At the DFT-HSE06 level, Y₄Zn₄AlPb (space group P4/m) shows a calculated band gap of 0.00 eV.
According to DFT-r2SCAN, CeAgCd₂ (space group Fm3̄m) has a density of states N(E) averaged over approximately EF ± 0.2 eV of 1.518 states/eV per atom, an avg. Fermi velocity vF of 1.553 10⁵ m/s, a spin polarisation near the Fermi level of 74.29 % and a largest local magnetic moment (spin contribution) of 0.732 μB.
According to SevenNet-0 (machine-learned potential), MnV2Co6Ge3 (space group Immm) has a ΔHf of -0.26 eV atom⁻¹.
According to r2SCAN+SOC, La4IrRh3Au2 (space group Cm) (remark: doubtful: it includes the strain energy of another functional's geometry) has an E_mix (ref. La₂Rh₂Au and La₂Ir₂Au, both Cmmm) of 0.823 meV per atom.
At the DFT-r2SCAN level, Al incorporated on the Zn sublattice (site 1 of 2) in Mg₃CdZn₂O₆ (space group Pmm2) (1 in 8) shows an a-axis length of 3.266 Å, a lattice parameter b of 3.270 Å, a cell parameter along the c axis of 13.98 Å, an average distance from the impurity site to the 4 nearest atoms of 1.793 Å and a volume change per atom of -0.273 %.
According to DFT-r2SCAN, HfTiS₄ (space group Imma) has an average distance between Hf and its 6 nearest neighbours of 2.528 Å.
At the DFT (LDA) level, CsRbTe3 (space group Cmc21) shows an effective mass of electrons of 0.53 mₑ.
According to DFT-HSE06, Ti3Te5 (space group P-1) has a density of states N(E) averaged over approximately EF ± 0.4 eV of 0.475 states/eV per atom.
At the MS-B86bl level, the (100) surface of CuZrP₂ (space group P4/nmm) (7.1 Å film) shows an E_vac − EF of 4.44 eV.
At the MS-PBEl level, a neutral Pt vacancy (12-fold site) in CaPt₃P (space group C2/m) (30-atom cell, from the pure elements) (remark: doubtful: it includes the strain energy of another functional's geometry) shows an E_f of 1.37 eV.
According to DFT-PBEsol, Ge incorporated on the In sublattice (site 3 of 5) in In₅Ga₂As₂Sb₅ (space group Cm) (1 in 15) has a density of states N(E) averaged over approximately EF ± 0.4 eV of 0.117 states/eV per atom.
According to DFT-HSE06, Ti incorporated on the Sc sublattice in Sc₂Ir₆B (space group Fm3̄m) (1 in 8) has a density of states N(E) averaged over approximately EF ± 0.4 eV of 0.296 states/eV per atom.
At the DFT-PBEsol level, As incorporated on the P sublattice in LiEuPSe₄ (space group Ama2) (25% As) (remark: doubtful: the run may have ended in a false, metastable or unconverged electronic or spin state) shows an average distance from the impurity site to the 4 nearest atoms of 2.403 Å.
At the DFT-HSE06 level, the (100) surface of Gd₂CuO₄ (space group I4/mmm) (3.9 Å film) shows a largest local magnetic moment (spin contribution) of 6.800 μB.
According to DFT-r2SCAN, Na incorporated on the Sr sublattice (next to 3 Au and 4 Cu) in Sr₂AuCu (space group P2₁/m) (1 in 16) has a substitution energy E_sub of 0.68 eV.
According to vdW-DF-C09, Fe incorporated on the Mo sublattice (site 4 of 4) in Mo₂S₃Te (space group Pmm2) (1 in 8) (remark: doubtful: it includes the strain energy of another functional's geometry) has a substitution energy E_sub of 2.80 eV.